formula & space group & case & method & remark & result \\
\hline
trigonal RbNaPb2As2 & P3m1, trigonal & Bi substituting for Pb (site 2 of 2), 1/8 substitution & PBEsol & doubtful & ΔE_sub 0.34 eV \\
Ba2LaAu & P4mm & Cd substituting for Au, 1 in 8 & HSE06 & - & density of states within about 0.4 eV of the Fermi energy 1.049 states/eV per atom \\